sphalerite-type CdTe, complex of H at an interstitial site and a Cd-site vacancy (H_i–V_Cd), charge +1, atom: Te with 1 H at 1.67 Å and 3 Cd at 2.90 to 2.92 Å, 1.7 Å from the defect by r2SCAN ΔSCF (remark: such values missed their lab check, which had only other elements) → core-level Te 3d binding-energy shift (relative to the perfect crystal) 1.13 eV, initial-state part of the Te 3d shift (relative to the perfect crystal) 0.81 eV, final-state (screening) part of the Te 3d shift (relative to the perfect crystal) 0.32 eV
ZB GaAs, complex of Te replacing As and B replacing Ga (TeAs–BGa), charge +1, atom: Te with 1 B at 2.39 Å and 3 Ga at 2.72 Å, part of the defect by HSE06 ΔSCF on r2SCAN geometries (remark: such values missed their lab check, which had only other elements; one k-point can split like atoms by about 0.3 eV) → core-level Te 3d binding-energy shift (relative to Te on As's site at charge +1) 0.19 eV